First-principles data

Crystal	Symmetry	System	Functional	Remark	Result
HfO2 glass	-	reaction Hf-O + H2S → Hf-SH + H-O of one molecule with one Hf-O bond, at the saddle point for one 2.12 Å bond chosen for a low-lying saddle, Hf under attack bound to 7 O, departing O bound to 3 Hf at 103° and 141° from the bond	r2SCAN+rVV10	a learned potential made the glass; other bonds change too; the attacked bond doesn't fully break; a higher saddle may lie on the way	Bader charge on the attacked Hf atom 2.58 e; Bader charge of the leaving oxygen -1.31 e; Bader charge of the molecule-derived S -0.50 e; transferred-H Bader charge 0.36 e
MoSi2	I4/mmm, No. 139	B bound to the Mo vacancy, 4 Si and 3 Mo around the boron atom	r2SCAN	-	energy quantum of the softest of the three localised boron vibrations with the host held fixed 64 meV; B vibrational energy ħω (middle of three modes, frozen host lattice) 85 meV; highest of the three localised-mode energies of boron (frozen host) 91 meV
wurtzite GaN	-	complex of an Al substitutional on Ga and a vacant Ga site, charge -1, C1 symmetry, local vibrational mode: the 5th highest of 5, in a phonon gap	r2SCAN	-	proportion of the vibrational mode's kinetic energy carried by an N neighbour 1.91 Å away from the Al of the defect (lesser share of 2 such neighbours) 0.03; tilt of the defect Al atom's oscillation direction away from the c-axis 36 degrees
otherwise clean GaAs(001)-β2(2×4)	-	reaction PH2* + H* → PH* + H2(g) (elimination from an adsorbed fragment; the group's H leaves with the other site's H) at a threefold atom at the trench's edge and the dimer atom that it bears (Ga-PH2 and As-H), 2.55 nm² cell	r2SCAN+rVV10	not checked against measurements	energy change of reaction to the separated products at the most favorable site identified 0.84 eV
SiCl4 adsorbed on Si-terminated Mo3Si(110) precovered with 14.8 F per nm²	-	1.35 nm² cell	optB88-vdW//rev-vdW-DF2	the same calculation in rev-vdW-DF2 missed its lab check on clean surfaces; the surface itself rearranges; the layer has a lower arrangement that the search missed; may include a further rebuilding of the surface	adsorption energy E_ads (negative = bound) -0.52 eV; shift in adsorption energy vs. the clean surface (positive if weaker) 0.02 eV
[Ag(C2H3N3)2]⁺(aq)	-	linear, singlet, ligand bound by 2 ring N, protonated at ring N ×2; ligand, in any protonation state: 1,2,4-triazole	B3LYP-D4/C-PCM with no outer waters	-	d(Ag–N_ring) 2.105 Å
shorted thin-film capacitor of wurtzite-structured Al0.86B0.14N(0001) with N-terminated NbN(111) as top and bottom electrodes	-	8 cation planes thick, ordered alloy with zigzag chains of the rarer cation, rock-salt NbN strained to fit the film, single domain, at the interface that the polarization points away from	r2SCAN+rVV10	not checked against measurements; an electrode reconstructed; an interface reacted	area-normalised count of contacts from film aluminum to electrode niobium 14.3 per nm²; length of the shortest contact between aluminum in the film and niobium in the electrode 2.92 Å; mean contact distance d(Al_film–Nb_electrode) 3.17 Å
N at an O vacancy near the interface of a HfO2/SiO2 stack on Si(001)	-	0.1 Å into the amorphous SiO2 from interface 1, the upper (001) face of silicon against SiO2	HISS	one site in one model; the same calculation in HSE06 missed its lab check	defect level (+1/0) above EV of silicon 0.51 eV; defect level (0/-1) above EV of silicon 0.55 eV
ordered Hf0.5Zr0.5O2	Pc, No. 7	complex of a La substitutional on Hf and an Y substitutional on Zr, polar orthorhombic phase, Hf and Zr in alternate (001) planes, charge -1, spin 1/2, about C1 symmetry, nucleus: Zr with 7 O at 2.04 to 2.22 Å, 3.19 Å from the atom with the most spin	DD-PBE0 on HSE06 geometries	this charge is never the stable one; the defect's images may have set the spin's place; the isotropic part is numerically unsure by about 3 MHz; the isotropic part lacks core polarization	⁹¹Zr Fermi contact term A_iso 4.96 MHz
RhAl	Pm-3m, No. 221	vacancy-mediated migration of Os, solute Os substituted for Al plus an Al vacancy as the starting pair, whose minimum-energy configuration has Os on the Rh site, rich conditions bounded by the pure elements or by vacancies forming spontaneously, ignoring competing phases	r2SCAN	this method missed its lab check; an upper bound; diffusion in real samples may be far faster	activation energy for diffusion including vacancy formation in the rhodium-rich limit 1.92 eV; activation energy for diffusion including vacancy formation in the aluminum-rich limit 3.71 eV
N2 on clean InP(110)	-	associative (non-dissociative) adsorption at 0.68 nm⁻²	rev-vdW-DF2//r2SCAN+rVV10	the same calculation in r2SCAN+rVV10 missed its lab check	adsorption energy (negative if bound) -0.15 eV
CHCC adsorbed on Al/Ru-terminated RuAl(110)	-	-	RPBE//rev-vdW-DF2	the same calculation in rev-vdW-DF2 missed its lab check	E_f (vs. CH4(g), H2(g)) 4.90 eV
reaction Ni(tmeda)Cl2* + AlH3* → Ni(tmeda)Cl* + AlH3Cl* on Al-terminated Ni2Al3(10-11)	-	tmeda: tetramethylethylenediamine	rev-vdW-DF2	this method puts whole depositions too far uphill	reaction energy with each species adsorbed separately -0.40 eV
CH3O adlayer on the Co/Si-terminated CoSi2(110) surface	-	surface cell area 1.21 nm²	RPBE//rev-vdW-DF2	not checked against measurements; the surface itself rearranges	mean formation energy per adsorbate at 10.7 per nm², referenced to CH4(g), H2O(g) and H2(g) 1.65 eV
Al(CH3)2 adsorbed on Al/Co-terminated CoAl(110) precovered with 3.3 CH2CHCH2 per nm²	-	0.91 nm² cell	r2SCAN+rVV10//rev-vdW-DF2	the same calculation in rev-vdW-DF2 missed its lab check on clean surfaces; an adsorbed state may be short-lived; the slab's lower magnetic state isn't used	shift in adsorption energy vs. the clean surface (positive if weaker) -0.05 eV
β-Si3N4	P6_3/m, No. 176	complex of a Hf substitutional on Si and an interstitial O atom, spin-polarized, total moment 0 μB at charge state 0 and 1 μB at charge state -1	HISS	a lower electronic state was found; one charge is never the lowest (negative U); the carrier changes its orbital on the way; one vibration describes it poorly; such barriers missed their lab check, and real ones can be far lower	electron capture barrier from Marcus theory (initial charge state 0) 0.01 eV; classical barrier for hole capture at charge state -1 (configuration-coordinate diagram) 0.00 eV; Marcus barrier for hole capture in charge state -1 0.00 eV